crystal, case, method, remark, result
reaction [In(HSO4)(H2O)5]²⁺ ⇌ [In(SO4)(H2O)5]⁺ + H⁺ in aqueous solution, "ligand, in any protonation state: sulfate", ωB97M-V/C-PCM//B3LYP-D4 with no outer waters and a literature proton hydration energy, the same calculation in ωB97M-V/SMD missed its lab check, pK_a at 25 °C -11.2
acid dissociation equilibrium C3H7NO2S ⇌ H⁺ + C3H6NO2S⁻ in aqueous solution, "ligand, in any protonation state: L-cysteinate", PBE0-D3(BJ)/SMD//B3LYP-D4 with 12 explicit outer waters, the method's mean absolute error on like measurements is 1.6 log units, pK_a at 25 °C 7.9
the aqueous equilibrium [Hg(OH)2(H2O)] ⇌ [Hg(OH)3]⁻ + H⁺, -, ωB97M-V/SMD//B3LYP-D4 with 12 explicit outer waters plus a DLPNO-CCSD(T) correction found without them, the same calculation in ωB97M-V/SMD missed its lab check; the method's mean absolute error on like measurements is 1.9 log units, pK_a at 25 °C 14.7
acid ionization of [Fe(C2H3N3)(H2O)5]³⁺ in water to H⁺ and the conjugate base [Fe(C2H3N3)(OH)(H2O)4]²⁺, "ligand, in any protonation state: 1,2,4-triazole", PBE0-D3(BJ)/SMD//B3LYP-D4 with 12 explicit outer waters, the same calculation in ωB97M-V/SMD missed its lab check; the method's mean absolute error on like measurements is 2.2 log units, pK_a at 25 °C 1.3
[Ta(HPO4)(OH)3(H2O)2] = [Ta(HPO4)(OH)4(H2O)]⁻ + H⁺ in aqueous solution, "ligand, in any protonation state: phosphate", LC-ωPBE-D3(BJ)/SMD//B3LYP-D4 with no outer waters and a literature proton hydration energy, the same calculation in ωB97M-V/SMD missed its lab check; the method's mean absolute error on like measurements is 4.1 log units, pK_a at 25 °C 2.2
acid ionization of [Ga(NH3)2(H2O)4]³⁺ in water to H⁺ and the conjugate base [Ga(NH3)2(OH)(H2O)3]²⁺, -, ωB97M-V/C-PCM//B3LYP-D4 with no outer waters and a literature proton hydration energy, the same calculation in ωB97M-V/SMD missed its lab check, pK_a at 25 °C -7.9
the aqueous equilibrium [Cu(HO2)(H2O)4]⁺ ⇌ [Cu(HO2)(OH)(H2O)3] + H⁺, "ligand, in any protonation state: peroxide", LC-ωPBE-D3(BJ)/SMD//B3LYP-D4 with no outer waters and a literature proton hydration energy, the same calculation in ωB97M-V/SMD missed its lab check; the method's mean absolute error on like measurements is 4.1 log units, pK_a at 25 °C 9.9
reaction [Ti(H3SiO4)(OH)(H2O)4]²⁺ ⇌ [Ti(H3SiO4)(OH)2(H2O)3]⁺ + H⁺ in aqueous solution, "ligand, in any protonation state: silicate", r2SCAN-D4/SMD//B3LYP-D4 with no outer waters and a literature proton hydration energy, the same calculation in ωB97M-V/SMD missed its lab check; the method's mean absolute error on like measurements is 4.0 log units, pK_a at 25 °C -6.6
reaction [Pd(C2H3N3)(H2O)3]²⁺ ⇌ [Pd(C2H3N3)(OH)(H2O)2]⁺ + H⁺ in aqueous solution, "ligand, in any protonation state: 1,2,4-triazole", LC-ωPBE-D3(BJ)/SMD//B3LYP-D4 with no outer waters and a literature proton hydration energy, the same calculation in ωB97M-V/SMD missed its lab check; the method's mean absolute error on like measurements is 4.1 log units, pK_a at 25 °C 2.6
H2O uptake by the [Ge(OH)5]⁻ anion in aqueous solution yielding the [Ge(OH)6]²⁻ dianion and H⁺, -, ωB97M-V/SMD//B3LYP-D4 with no outer waters and a literature proton hydration energy, this method missed its lab check; the method's mean absolute error on like measurements is 4.1 log units, pK_a at 25 °C 19.0; ΔG°_rxn(25 °C) 108.3 kJ mol⁻¹
protolysis of C4H5O5⁻ in water (C4H5O5⁻ ⇌ C4H4O5²⁻ + H⁺), "ligand, in any protonation state: L-malate", ωB97M-V/SMD//B3LYP-D4 with no outer waters and a literature proton hydration energy, this method missed its lab check; the method's mean absolute error on like measurements is 3.0 log units, pK_a at 25 °C 9.0; ΔG°_rxn(25 °C) 51.3 kJ mol⁻¹
aqueous equilibrium C4H15N3²⁺ ⇌ C4H14N3⁺ + H⁺, "ligand, in any protonation state: diethylenetriamine", DLPNO-CCSD(T)/CBS//B3LYP-D4 plus ωB97M-V/SMD solvation with no outer waters and a literature proton hydration energy, the same calculation in ωB97M-V/SMD missed its lab check; the method's mean absolute error on like measurements is 3.2 log units, pK_a at 25 °C 7.5
acid dissociation [AsO2(OH)2]⁻ ⇌ [AsO3(OH)]²⁻ + H⁺ in aqueous solution, -, r2SCAN-D4/SMD//B3LYP-D4 with 12 explicit outer waters, the same calculation in ωB97M-V/SMD missed its lab check; the method's mean absolute error on like measurements is 2.6 log units, pK_a at 25 °C 6.3
the aqueous equilibrium [Ru(C3H4N2)(H2O)5]²⁺ ⇌ [Ru(C3H4N2)(OH)(H2O)4]⁺ + H⁺, "ligand, in any protonation state: imidazole", ωB97M-V/SMD//B3LYP-D4 with no outer waters and a literature proton hydration energy, this method missed its lab check; the method's mean absolute error on like measurements is 4.1 log units, pK_a at 25 °C 9.1; ΔG°_rxn(25 °C) 51.7 kJ mol⁻¹
aqueous equilibrium C6H20N4²⁺ ⇌ C6H19N4⁺ + H⁺, "ligand, in any protonation state: triethylenetetramine", ωB97M-V/SMD//B3LYP-D4 with 12 explicit outer waters plus a DLPNO-CCSD(T) correction found without them, the method's mean absolute error on like measurements is 1.0 log units, pK_a at 25 °C 7.6
H⁺ release from aqueous [Pd(OH)3(H2O)3]⁺ to form dissolved [Pd(OH)4(H2O)2], -, PBE0-D3(BJ)/SMD//B3LYP-D4 with 12 explicit outer waters, the same calculation in ωB97M-V/SMD missed its lab check; the method's mean absolute error on like measurements is 2.2 log units, pK_a at 25 °C 2.8